- amorphous form of InGaZnO₄, Zn atom (bonded to 4 O; 3.61 Å from the defect) at an O vacancy holding one H (charge -1; as H on metal; the missing O was bonded to 1 In, 1 Ga and 1 Zn; nearest metals In at 1.8 Å, Zn at 1.9 Å, Ga at 2.1 Å, In at 2.7 Å and In at 3.5 Å): LAK on r²SCAN geometries (remark: such values missed their lab check; a learned potential made the glass; it may ionize in a larger cell; metals trap two of the electrons, and in HSE06 such forms are almost never as stable as charge +1) ⁶⁷Zn quadrupolar coupling constant C_Q 20.4 MHz